When BaIrSiO6 (P312) is calculated with LDA (remark: doubtful), the formation energy is -2.28 eV per atom.
We ran HSE06 on TaPd2 (I4/mmm) (remark: doubtful: it includes the strain energy of another functional's geometry) and found that its formation energy is -0.60 eV per atom.